Computed values

Formula & Space group & Method & Lowest ω_opt(Γ) (< 0 if imaginary) [cm-1] \\
\hline
Pt₅Sn & C2/m & MACE-MPA-0 (machine-learned potential) & 60.66 \\
ZrNb₃CN₃ & P3m1 & PET-OMat-S (machine-learned potential) & 109.6 \\
FeCoPt₂ & I4/mmm & EAM (force field) & 92.15 \\
Fr₂Ni₃S₄ & Fmmm & PBEsol & 45.07 \\
Y₂CuAs₂ & P6₃/mmc & PBEsol & 72.05 \\
MgMnAu2 & P4/mmm & PBEsol & 71.99 \\
Mn3Fe2Co & Cmm2 & MEAM (force field) & 41.61 \\
Sc6PtSe2 & P-62m & PBEsol & 63.54 \\
Fe₃Si₄ & C2/m & SevenNet-l3i5 (machine-learned potential) & 164.5 \\
Sc₅SbSe₄ & Immm & PBEsol & 58.97 \\
IrSF & P3m1 & rVV10 & 221.8 \\
CoCu₄ & R-3m & MEAM (force field) & 64.94 \\
TaCoCuAl & F-43m & EAM (force field) & 173.6 \\
MgSc₂Pd₄Sn & R-3m & PBEsol & 66.11 \\
Ru₄Ni₃ & C2/m & PBEsol & 122.3 \\
Cd₂HgSSe₂ & P3m1 & Stillinger-Weber (force field) & 51.83 \\
Ag₅Te₂Se & C2/c & PET-MAD-S 1.6 (machine-learned potential) & 20.89 \\
Ag₃Cu₄ & Cm & PBEsol & 81.74 \\
RbO₂F₂ & C2/m & PBEsol & -36.55 \\
SrAuAg₂ & R3m & PBEsol & 50.29 \\
La₃AuS₆ & P-1 & SevenNet-0 (machine-learned potential) & 37.14 \\
BaYIn₂ & P4/mmm & PBEsol & 70.56 \\
Ca₃Al₂Ge₄ & C2/m & PBEsol & 71.54 \\
Sn₂PtS₆ & C2/m & rev-vdW-DF2 & 64.51 \\
SrTe₃ & P-42₁m & PBEsol & 27.59 \\
Ti₂Mo₂N₃ & I4/mmm & SevenNet-l3i5 (machine-learned potential) & -54.14 \\
Hf6MnZn5 & Immm & SevenNet-l3i5 (machine-learned potential) & 46.66 \\
Nb₄W₃ & Cm & PBEsol & 106.6 \\
BaPtAl₂ & R3m & PBEsol & 63.41 \\
Pd₂AgCu₃ & P4/mmm & PBEsol & 106.4 \\
TiNbMo₄ & Cmmm & PBEsol & 192.0 \\
ordered PtGe₀.₅Si₀.₅ & Pmc2₁ & PBEsol & 17.56 \\